| Crystal | Symmetry | System | Theory | Remark | Substitution energy [eV] |
|---|---|---|---|---|---|
| BaGe | Cmcm | Ca substituting for Ba, 1 in 16 | LDA | - | 0.11 |
| SnGe | R-3m | Ga substituting for Sn, 1 in 14 | PBEsol | - | 0.06 |
| Mg2 Sc1 | No. 194 | Li_{Mg} defect, 1 in 16 | r2SCAN | - | 0.22 |
| WMoS2Te2 | P3m1 | Ta substituting for W, 1 in 4 | r2SCAN+rVV10 | doubtful: it includes the strain energy of another functional's geometry | -1.16 |
| 4H-Ag | P63/mmc | In substituting for Ag (site 1 of 2), 1 in 36 | PBE | doubtful: it includes the strain energy of another functional's geometry | -0.42 |
| theta-Al2Cu | No. 140 | Ag_{Cu} defect, 1 in 8 | PBEsol | - | 0.68 |
| Ge3 Hf3 N8 | No. 44 | C_{N} defect (next to 2 Ge and 2 Hf), 1 in 16 | PBE | doubtful: it includes the strain energy of another functional's geometry | 3.21 |
| Al5P4As | R3m | C substituting for P (site 1 of 4), 1 in 12 | revPBE | doubtful: it includes the strain energy of another functional's geometry | 2.41 |
| Fe2 Ge1 O4 | No. 141 | Bi_{Ge} defect, 1 in 4 | PBEsol | doubtful | 1.90 |
| Mo2 Nb1 P4 Ta1 | No. 38 | Hf_{Mo} defect (site 1 of 2), 1 in 6 | r2SCAN | - | -1.39 |
| Pt2S3Te | P3m1 | Cl substituting for S (site 2 of 3), 1 in 12 | PET-OMat-S (machine-learned potential) | doubtful: it includes the strain energy of another functional's geometry | -0.40 |
| SnSi3 | R3m | P substituting for Si (next to 3 Si and 1 Sn), under +3% of biaxial strain in the (0001) plane ({111} on the underlying cubic axes), 1 in 21 | LDA | doubtful: it includes the strain energy of another functional's geometry | 0.28 |